formula & space group & theory & result & experimental value \\
\hline
RbCoZrS$_{3}$ & P2$_{1}$/m & r²SCAN & Weiss constant θ -326 K & - \\
Ni$_{3}$P & Pnma & r²SCAN & bulk modulus B$_{0}$ 216 GPa & Ni3P (schreibersite, I-4): bulk modulus 195 GPa (298 K, isothermal, third-order Birch-Murnaghan fit, powder and single-crystal data, synchrotron XRD compression) \\